DFT results

* silicon (100)-(2×1) with a single chlorine on each dimer atom, etch step (*Ge)2(*GeCl)SiCl → the surface without it + SiCl2(g) (SiCl2 leaving, with its neighbour's Cl; Ge in place of three of the site's Si neighbours), surface unit cell of 1.18 nm²: rev-vdW-DF2//r²SCAN+rVV10 (remark: r2SCAN+rVV10 missed its lab check on desorption; for the first to leave a perfect terrace) reaction energy to the separated products 3.50 eV, desorption energy (E_des) of the gas-phase product 0.53 eV
* Pt3Ga (#140), after r2SCAN structural relaxation: HSE06 (remark: the lattice has imaginary phonons at 295 K in one or more functionals) ρ₀λ product along a (constant mean free path approximation) 12.3 ×10⁻¹⁶ Ω m², resistivity–mean free path product for transport along c, constant-λ approximation 15.5 ×10⁻¹⁶ Ω m², product of bulk resistivity and electron mean free path ρ0λ (constant λ, conductivity averaged over directions) 13.2 ×10⁻¹⁶ Ω m²
* zinc-blende Si0.5Ge0.5, missing Ge atom (VGe), an ordered alloy, charge -1, spin 1/2, about Cs symmetry, nucleus: Si with 3 Ge at 2.42 to 2.46 Å, with the most spin: PBEsol on HSE06 geometries (remark: a lower, rearranged state exists; the state is in doubt; the ground state is unsure; the isotropic part lacks core polarization) isotropic hyperfine constant a(²⁹Si) -313 MHz, anisotropic ²⁹Si hyperfine constant b (A∥ = a + 2b) -18.6 MHz
* p-OSG (SiCOH) with 2 CH3 per 3 Si (cell composition Si27C18O45H54), one Kr atom, at the migration bottleneck of one glass model, centred 2.64 Å from the nearest atom before gas insertion, tightest contact 2.87 Å from guest Kr to host H: PBE0-D3(BJ) on r²SCAN+rVV10 geometries (remark: not checked against measurements; the glass is a bond-switching model; a lower path may be missing; the top is approximate, as no saddle converged) activation energy of permeability (peak of the lowest-barrier path across the glass, gas-phase reference) -0.16 eV, Ea for diffusion (highest transition state on the easiest route through the glass vs. the most stable site) 0.07 eV
* ferroelectric o-phase (Pca21) Hf0.5Zr0.5O2 (001) layer between two grounded W (110) contacts, 8 cation planes thick, ordered alloy, bcc W strained to fit the film, abrupt single-domain model, polarization counted from cubic fluorite, with Y in place of all the outermost cations and 1/2 O removed for each outermost cation at its top interface, at the top electrode: r²SCAN+rVV10 (remark: this method missed its lab check; includes any change in the interface's bonding) electron barrier with polarization pointing away from the electrode minus that with it pointing toward the electrode 1.60 eV, n-type Schottky barrier shift for P away from the electrode relative to P toward it, rescaled to a thick ferroelectric layer 1.81 eV, effective charge-screening length l_eff 0.146 Å
* a-Al2O3 with F coverage of 7.2 nm⁻², Si atom (bonded to 3 C and Cl) of intact adsorbed SiMe3Cl, θ = 0.90 nm⁻²: HSE06 ΔSCF on r²SCAN+rVV10 geometries (remark: not checked against measurements; one small patch, and a learned potential made the glass; the surface is metastable, as it has a lower form) core-level shift (CLS) of Si 2p3/2 relative to the Si atom with 3 C and one Cl as nearest neighbors in the free Me3SiCl molecule 0.76 eV
* reaction Ru(cymene)(chd)* → Ru(cyclo[CH2CHCHCHCHCH])(cymene)* + H* on Ru(0001), chd: 1,3-cyclohexadiene, cymene: p-cymene: rev-vdW-DF2 r(C···H) of the scissile bond in the transition structure 1.51 Å, magnitude of the imaginary vibrational wavenumber at the saddle point, slab kept rigid 843 cm^-1, Bader charge on the adsorbate in the transition state (net) 0.03 e, ZPVE correction to the forward barrier height -0.10 eV
* amorphous Si3N4 with 4.3 NH2 and 4.3 NH per 100 Å² of surface, tetrakis(dimethylamido)hafnium adsorbed on a full inhibitor layer of HCOOH (bound by HCOOH + NH2* → CHO2* + NH3; 4.3 per nm²), 1.16 nm² surface unit cell: transition-state theory on r²SCAN+rVV10 (remark: not checked against measurements; one patch of a glass that a learned potential made; the slab has a lower form; with estimated vibrations) molecular desorption activation energy from the local Arrhenius slope at 250 °C 0.99 eV, log10 of the prefactor of molecular desorption in s⁻¹ at 250 °C 21.4, log10 of the rate coefficient for molecular desorption in s⁻¹ at 150 °C 9.6, log10 of the rate coefficient for molecular desorption in s⁻¹ at 250 °C 11.9
* reaction Zn(Me-amd)* → Zn* + Me-amd* on Cu(111), Me-amd: N,N'-dimethylacetamidinate: optB88-vdW//rev-vdW-DF2 (remark: the same calculation in rev-vdW-DF2 missed its lab check; the saddle has no imaginary mode on a rigid slab) activation barrier relative to the adsorbed reactant 0.04 eV
* surface reaction Al(CH3CH(CH2)CH3)2Cl(ads) → Al(CH3CH(CH2)CH3)2(ads) + Cl(ads) on aluminum-terminated γ-TiAl(110): RPBE//rev-vdW-DF2 activation barrier relative to the adsorbed reactant 0.15 eV, TS energy vs. gas-phase reactant 0.05 eV
* the gas-phase dissociation CHF2Cl⁻ (in loosely held pieces) → CHF2⁻ + Cl: ωB97M-V//ωB97X-D3(BJ) (remark: not checked against measurements) dissociation energy at 0 K 3.40 eV
* an extra H atom in amorphous Ta2N, in one cell, at the most stable site, with nearby atoms Ta 1.96, Ta 1.97, Ta 2.02 Å away, without zero-point energy: RPBE on rescaled r²SCAN geometries (remark: not checked against measurements; a learned potential made the glass) incorporation energy per atom at the most stable site (H2 gas reference) -0.28 eV